When TiTa2Sb (P42/mmc) is calculated with HSE06, the N(E) within ~0.2 eV of EF is 0.828 states/eV per atom.

We ran HSE06 on D03 Fe3Si (-2.4% uniaxial strain along [001], other dimensions held) and found that its N(E) within ~0.2 eV of EF is 0.290 states/eV per atom, its spin polarisation of the electronic states near the Fermi level is -18.53 % and its maximum site-projected spin moment is 2.920 Bohr magnetons. Experimentally, unstrained Fe3Si (Cu2MnAl type, Fm-3m) has an ordered moment of 2.15 μB (for Fe, Fe II site).